DFT results

Within PBEsol on HSE06 geometries, an O vacancy with added H (charge +3; 0.4 Å into the amorphous InGaZnO4 from the interface; nearest its centre are H at 0.0 Å, O at 1.0 Å and O at 1.8 Å) in a stack of model 2 of the amorphous SiO2/amorphous InGaZnO4 heterostructure (remark: atoms' shifts narrowly missed their lab check; one small model of the interface; includes a wider rearrangement of the stack; atoms move off their sites; the passivant doesn't stay bonded at the defect) is found to have a defect-induced O 1s BE shift in the initial-state approximation (one atom, 3.1 Å from the defect center) of 0.76 eV, an initial-state O 1s BE shift due to the defect for the atom with the 3rd highest of 3 distinct values 3.2 Å from its center of 0.58 eV, an initial-state O 1s core-electron binding energy shift (ΔCEBE) induced by the defect on one atom lying 3.2 Å from its centre, the 2nd of 3 classes at that radius from highest to lowest value of 0.66 eV, an initial-state O 1s BE shift due to the defect for the atom with the highest of 3 distinct values 3.2 Å from its center of 0.97 eV, a defect-induced Si 2p BE shift in the initial-state approximation (one atom, 3.2 Å from the defect center) of 1.25 eV and a defect-induced O 1s BE shift in the initial-state approximation (one atom, 3.5 Å from the defect center) of 0.80 eV.
Within PBEsol on HSE06 geometries, a Si vacancy (charge -1; spin moment 1 μB; 1.0 Å into the Si from the interface; nearest its centre are O at 1.5 Å, Si at 2.1 Å and Si at 2.2 Å) in a stack of SiO2 layer on the (110) surface of silicon (remark: atoms' shifts narrowly missed their lab check; one small model of the interface) is found to have a defect-induced O 1s BE shift in the initial-state approximation (one atom, 3.4 Å from the defect center) of -0.22 eV, a defect-induced Si 2p BE shift in the initial-state approximation (one atom, 3.5 Å from the defect center) of 0.04 eV, a defect-induced O 1s BE shift in the initial-state approximation (one atom, 3.5 Å from the defect center) of -0.07 eV, a defect-induced Si 2p BE shift in the initial-state approximation (one atom, 3.7 Å from the defect center) of -0.35 eV, a defect-induced initial-state Si 2p binding-energy shift for one atom 3.8 Å from the defect center (lower-valued of 2 site types at that distance) of -0.45 eV and a defect-induced Si 2p core-level binding energy shift (initial-state approximation, mean of 2 atoms at 3.8 Å from the defect centre, higher-valued of 2 groups there) of -0.36 eV.
Within PBEsol on HSE06 geometries, an O vacancy (charge -1; spin moment 1 μB; 0.5 Å into the monoclinic HfO2 from the interface; nearest its centre are Si at 1.8 Å, Hf at 2.0 Å and Hf at 2.4 Å) in a stack of m-HfO2(001) on a-SiO2 (remark: atoms' shifts narrowly missed their lab check; one small model of the interface) is found to have a defect-induced O 1s BE shift in the initial-state approximation (one atom, 3.2 Å from the defect center) of -0.34 eV, a defect-induced O 1s BE shift in the initial-state approximation (one atom, 3.3 Å from the defect center) of -1.75 eV, a defect-induced O 1s BE shift in the initial-state approximation (one atom, 3.4 Å from the defect center) of -0.26 eV, a defect-induced O 1s BE shift in the initial-state approximation (one atom, 3.6 Å from the defect center) of -0.63 eV and a defect-induced Hf 4f BE shift in the initial-state approximation (one atom, 3.6 Å from the defect center) of -0.18 eV.
An O vacancy (charge +2; 0.4 Å into the amorphous Al2O3 from the interface; nearest its centre are O at 1.3 Å, In at 2.1 Å and Al at 2.2 Å) in a stack of non-crystalline Al2O3 layer over a non-crystalline InGaZnO4 underlayer was studied in PBEsol on HSE06 geometries (remark: atoms' shifts narrowly missed their lab check; one small model of the interface; includes a wider rearrangement of the stack; atoms move off their sites), where its defect-induced O 1s BE shift in the initial-state approximation (one atom, 2.6 Å from the defect center) equals -0.66 eV, its defect-induced O 1s BE shift in the initial-state approximation (one atom, 2.9 Å from the defect center) equals 0.62 eV, its defect-induced Zn 2p BE shift in the initial-state approximation (one atom, 3.0 Å from the defect center) equals -0.20 eV, its initial-state O 1s BE shift due to the defect for the atom with the 3rd highest of 3 distinct values 3.0 Å from its center equals -1.07 eV, its initial-state O 1s core-electron binding energy shift (ΔCEBE) induced by the defect on one atom lying 3.0 Å from its centre, the 2nd of 3 classes at that radius from highest to lowest value equals 0.00 eV and its initial-state O 1s BE shift due to the defect for the atom with the highest of 3 distinct values 3.0 Å from its center equals 0.18 eV.
An O vacancy with 2 N in place of 2 O beside it (charge +3; spin moment 1 μB; 1.3 Å into the amorphous Al2O3 from the interface; nearest its centre are Al at 1.2 Å, N at 1.6 Å and N at 1.9 Å) in a stack of non-crystalline Al2O3 layer over a non-crystalline InGaZn4O7 underlayer was studied in PBEsol on HSE06 geometries (remark: atoms' shifts narrowly missed their lab check; one small model of the interface; includes a wider rearrangement of the stack; atoms move off their sites), where its defect-induced O 1s BE shift in the initial-state approximation (one atom, 4.4 Å from the defect center) equals 0.72 eV.